Computed values

m-ZrO2, complex formed by Ge substituting for Zr and Ca substituting for Zr, charge state -2
functional: DFT-r2SCAN
remark: such values missed their lab check, which had only other elements
initial-state Zr 3d binding-energy shift from the perfect crystal (one atom 2.9 Å from the defect's centre): -0.62 eV
initial-state Zr 3d binding-energy shift from the perfect crystal (one atom 3.0 Å from the defect's centre): -0.35 eV